Simulation summary

When the initial uptake of bis(tert-butylimido)bis(dimethylamido)molybdenum with no inhibitor on bare Mo(110) versus amorphous TiO2 with 4.1 OH per nm² (precursor at 10 Pa) is calculated with transition-state theory on r2SCAN+rVV10 (no better than guessing on published processes) (remark: this method missed its lab check on sticking probabilities; first steps on ideal surfaces, not a film's selectivity; one patch of a glass that a learned potential made; this approach missed its lab check on selectivity; uptake on Mo(110) may be too high), the log10 of the ratio of the uptake rate on Mo(110) to that on TiO<sub>2</sub> at 150 °C is 0.0, the log10 of the ratio of the uptake rate on Mo(110) to that on TiO<sub>2</sub> at 250 °C is 0.0 and the log10 of the ratio of the uptake rate on Mo(110) to that on TiO<sub>2</sub> at 350 °C is 0.1.